DFT results

## LiZn, (111)-oriented film, ca. 11 Å thick, outermost lithium exchanged for gold
LDA (VWN) results
electronic density of states near the Fermi level (within about 0.2 eV): 0.315 states/eV per atom

## tetragonal ZrTi4N5 in No. 139, (110) surface, slab thickness = 6.4 Å
DFT (LDA) results
electronic density of states near the Fermi level (within about 0.2 eV): 0.390 states/eV per atom